DFT results

scalar-relativistic CCSD(T) run on isolated system of one neutral silver atom and one neutral lanthanum atom, lowest electronic state found, head-on collision, by centre-of-mass energy (remark: not checked against measurements; less sure, as one determinant describes the pair poorly) finished: distance of closest approach at 10 eV = 1.761 Å, distance of closest approach at 30 eV = 1.504 Å
scalar-relativistic MP2 run on isolated system of one neutral neon atom and one neutral chlorine atom, lowest electronic state found, head-on collision, by centre-of-mass energy (remark: not checked against measurements; less sure, as one determinant describes the pair poorly) finished: distance of closest approach at 1000 eV = 0.3671 Å
scalar-relativistic ωB97M-V run on isolated system of one neutral yttrium atom and one neutral lanthanum atom, lowest electronic state found, head-on collision, by centre-of-mass energy (remark: not checked against measurements) finished: distance of closest approach at 1000 eV = 0.705 Å, distance of closest approach at 3000 eV = 0.504 Å
scalar-relativistic PBE0 run on isolated system of one neutral potassium atom and one neutral vanadium atom, lowest electronic state found, head-on collision, by centre-of-mass energy (remark: not checked against measurements) finished: distance of closest approach at 1 eV = 2.150 Å, distance of closest approach at 3 eV = 1.836 Å, distance of closest approach at 10 eV = 1.521 Å, distance of closest approach at 30 eV = 1.243 Å, distance of closest approach at 100 eV = 0.940 Å, distance of closest approach at 300 eV = 0.709 Å
scalar-relativistic ωB97M-V run on isolated system of one neutral ruthenium atom and one neutral antimony atom, lowest electronic state found, head-on collision, by centre-of-mass energy (remark: not checked against measurements) finished: distance of closest approach at 1000 eV = 0.709 Å, distance of closest approach at 3000 eV = 0.511 Å
scalar-relativistic r²SCAN run on isolated system of one neutral phosphorus atom and one neutral manganese atom, lowest electronic state found, head-on collision, by centre-of-mass energy (remark: not checked against measurements) finished: distance of closest approach at 1 eV = 1.642 Å, distance of closest approach at 3 eV = 1.552 Å, distance of closest approach at 10 eV = 1.376 Å, distance of closest approach at 30 eV = 1.151 Å, distance of closest approach at 100 eV = 0.897 Å, distance of closest approach at 300 eV = 0.684 Å
scalar-relativistic ωB97M-V run on an isolated pair of neutral Mg and Sr atoms, lowest electronic state found, head-on collision, by centre-of-mass energy (remark: not checked against measurements) finished: distance of closest approach at 1000 eV = 0.4926 Å, distance of closest approach at 3000 eV = 0.3207 Å
scalar-relativistic LDA run on isolated system of one neutral zinc atom and one neutral molybdenum atom, lowest electronic state found, head-on collision, by centre-of-mass energy (remark: not checked against measurements) finished: distance of closest approach at 1 eV = 2.029 Å, distance of closest approach at 3 eV = 1.858 Å, distance of closest approach at 10 eV = 1.596 Å, distance of closest approach at 30 eV = 1.335 Å, distance of closest approach at 100 eV = 1.059 Å, distance of closest approach at 300 eV = 0.823 Å
scalar-relativistic ωB97M-V run on an isolated pair of neutral Rb and Ir atoms, lowest electronic state found, head-on collision, by centre-of-mass energy (remark: not checked against measurements; lacks spin-orbit coupling, which matters here) finished: distance of closest approach at 1 eV = 1.999 Å, distance of closest approach at 3 eV = 1.852 Å, distance of closest approach at 10 eV = 1.647 Å, distance of closest approach at 30 eV = 1.433 Å, distance of closest approach at 100 eV = 1.176 Å
scalar-relativistic r²SCAN run on an isolated pair of neutral He and Ne atoms, lowest electronic state found, head-on collision, by centre-of-mass energy (remark: this method missed its lab check on noble gases' repulsion below 80 eV) finished: distance of closest approach at 1000 eV = 0.139 Å, distance of closest approach at 3000 eV = 0.0653 Å
scalar-relativistic PBE0 run on isolated system of one neutral barium atom and one neutral gold atom, lowest electronic state found, head-on collision, by centre-of-mass energy (remark: not checked against measurements) finished: distance of closest approach at 1000 eV = 0.780 Å, distance of closest approach at 3000 eV = 0.574 Å
scalar-relativistic MP2 run on an isolated pair of neutral Sc and Co atoms, lowest electronic state found, head-on collision, by centre-of-mass energy (remark: not checked against measurements) finished: distance of closest approach at 100 eV = 0.879 Å, distance of closest approach at 300 eV = 0.690 Å, distance of closest approach at 1000 eV = 0.507 Å, distance of closest approach at 3000 eV = 0.3403 Å
scalar-relativistic Hartree-Fock run on isolated system of one neutral boron atom and one neutral magnesium atom, lowest electronic state found, head-on collision, by centre-of-mass energy (remark: not checked against measurements) finished: distance of closest approach at 1 eV = 1.808 Å, distance of closest approach at 3 eV = 1.583 Å, distance of closest approach at 10 eV = 1.273 Å, distance of closest approach at 30 eV = 0.923 Å, distance of closest approach at 100 eV = 0.627 Å, distance of closest approach at 300 eV = 0.4304 Å
scalar-relativistic CCSD(T) run on an isolated pair of neutral Tc and Te atoms, lowest electronic state found, head-on collision, by centre-of-mass energy (remark: not checked against measurements) finished: distance of closest approach at 1000 eV = 0.710 Å, distance of closest approach at 3000 eV = 0.510 Å
scalar-relativistic PBE0 run on isolated system of one neutral krypton atom and one neutral lanthanum atom, lowest electronic state found, head-on collision, by centre-of-mass energy (remark: not checked against measurements) finished: distance of closest approach at 1000 eV = 0.695 Å, distance of closest approach at 3000 eV = 0.4905 Å
scalar-relativistic CCSD(T) run on isolated system of one neutral magnesium atom and one neutral aluminum atom, lowest electronic state found, head-on collision, by centre-of-mass energy (remark: not checked against measurements) finished: distance of closest approach at 1000 eV = 0.3558 Å, distance of closest approach at 3000 eV = 0.2187 Å
scalar-relativistic MP2 run on isolated system of one neutral fluorine atom and one neutral tungsten atom, lowest electronic state found, head-on collision, by centre-of-mass energy (remark: not checked against measurements; lacks spin-orbit coupling, which matters here) finished: distance of closest approach at 1 eV = 1.409 Å, distance of closest approach at 3 eV = 1.363 Å, distance of closest approach at 10 eV = 1.256 Å, distance of closest approach at 30 eV = 1.101 Å, distance of closest approach at 100 eV = 0.888 Å
scalar-relativistic r²SCAN run on an isolated pair of neutral Li and O atoms, lowest electronic state found, head-on collision, by centre-of-mass energy (remark: not checked against measurements) finished: distance of closest approach at 1 eV = 1.088 Å, distance of closest approach at 3 eV = 1.024 Å, distance of closest approach at 10 eV = 0.884 Å, distance of closest approach at 30 eV = 0.670 Å, distance of closest approach at 100 eV = 0.4309 Å, distance of closest approach at 300 eV = 0.2824 Å
scalar-relativistic MP2 run on isolated system of one neutral strontium atom and one neutral tungsten atom, lowest electronic state found, head-on collision, by centre-of-mass energy (remark: not checked against measurements; lacks spin-orbit coupling, which matters here; less sure, as one determinant describes the pair poorly) finished: distance of closest approach at 1 eV = 2.287 Å
scalar-relativistic ωB97M-V run on isolated system of one neutral helium atom and one neutral scandium atom, lowest electronic state found, head-on collision, by centre-of-mass energy (remark: not checked against measurements) finished: distance of closest approach at 1 eV = 1.745 Å, distance of closest approach at 3 eV = 1.415 Å, distance of closest approach at 10 eV = 1.116 Å, distance of closest approach at 30 eV = 0.836 Å, distance of closest approach at 100 eV = 0.552 Å, distance of closest approach at 300 eV = 0.3667 Å
scalar-relativistic MP2 run on isolated system of one neutral hydrogen atom and one neutral potassium atom, lowest electronic state found, head-on collision, by centre-of-mass energy (remark: not checked against measurements; less sure, as one determinant describes the pair poorly) finished: distance of closest approach at 300 eV = 0.2661 Å
scalar-relativistic MP2 run on an isolated pair of neutral Sr and Lu atoms, lowest electronic state found, head-on collision, by centre-of-mass energy (remark: not checked against measurements) finished: distance of closest approach at 10 eV = 1.819 Å, distance of closest approach at 30 eV = 1.496 Å, distance of closest approach at 100 eV = 1.182 Å, distance of closest approach at 300 eV = 0.930 Å, distance of closest approach at 1000 eV = 0.686 Å
scalar-relativistic r²SCAN run on an isolated pair of neutral H and F atoms, lowest electronic state found, head-on collision, by centre-of-mass energy (remark: not checked against measurements) finished: distance of closest approach at 1 eV = 0.609 Å, distance of closest approach at 3 eV = 0.582 Å, distance of closest approach at 10 eV = 0.519 Å, distance of closest approach at 30 eV = 0.4233 Å, distance of closest approach at 100 eV = 0.2943 Å, distance of closest approach at 300 eV = 0.1783 Å
scalar-relativistic CCSD(T) run on an isolated pair of neutral Fe and Bi atoms, lowest electronic state found, head-on collision, by centre-of-mass energy (remark: not checked against measurements; lacks spin-orbit coupling, which matters here) finished: distance of closest approach at 1 eV = 2.038 Å, distance of closest approach at 3 eV = 1.905 Å, distance of closest approach at 10 eV = 1.687 Å, distance of closest approach at 100 eV = 1.160 Å, distance of closest approach at 300 eV = 0.905 Å
scalar-relativistic r²SCAN run on an isolated pair of neutral Mg and Cd atoms, lowest electronic state found, head-on collision, by centre-of-mass energy (remark: not checked against measurements) finished: distance of closest approach at 1000 eV = 0.517 Å, distance of closest approach at 3000 eV = 0.3469 Å
scalar-relativistic r²SCAN run on isolated system of one neutral argon atom and one neutral platinum atom, lowest electronic state found, head-on collision, by centre-of-mass energy (remark: not checked against measurements; lacks spin-orbit coupling, which matters here) finished: distance of closest approach at 1 eV = 1.949 Å, distance of closest approach at 3 eV = 1.781 Å, distance of closest approach at 10 eV = 1.566 Å, distance of closest approach at 30 eV = 1.340 Å, distance of closest approach at 100 eV = 1.075 Å
scalar-relativistic MP2 run on isolated system of one neutral magnesium atom and one neutral barium atom, lowest electronic state found, head-on collision, by centre-of-mass energy (remark: not checked against measurements) finished: distance of closest approach at 1000 eV = 0.541 Å, distance of closest approach at 3000 eV = 0.3626 Å
scalar-relativistic LDA run on isolated system of one neutral sodium atom and one neutral gold atom, lowest electronic state found, head-on collision, by centre-of-mass energy (remark: not checked against measurements) finished: distance of closest approach at 1000 eV = 0.543 Å, distance of closest approach at 3000 eV = 0.3733 Å
scalar-relativistic ωB97M-V run on isolated system of one neutral titanium atom and one neutral selenium atom, lowest electronic state found, head-on collision, by centre-of-mass energy (remark: not checked against measurements) finished: distance of closest approach at 1000 eV = 0.540 Å, distance of closest approach at 3000 eV = 0.3773 Å
scalar-relativistic Hartree-Fock run on isolated system of one neutral scandium atom and one neutral tantalum atom, lowest electronic state found, head-on collision, by centre-of-mass energy (remark: not checked against measurements) finished: distance of closest approach at 300 eV = 0.843 Å, distance of closest approach at 1000 eV = 0.614 Å, distance of closest approach at 3000 eV = 0.4381 Å
scalar-relativistic ωB97M-V run on isolated system of one neutral boron atom and one neutral lead atom, lowest electronic state found, head-on collision, by centre-of-mass energy (remark: not checked against measurements) finished: distance of closest approach at 300 eV = 0.653 Å, distance of closest approach at 1000 eV = 0.4385 Å, distance of closest approach at 3000 eV = 0.2859 Å
scalar-relativistic PBE0 run on isolated system of one neutral titanium atom and one neutral cadmium atom, lowest electronic state found, head-on collision, by centre-of-mass energy (remark: not checked against measurements) finished: distance of closest approach at 1000 eV = 0.602 Å, distance of closest approach at 3000 eV = 0.4152 Å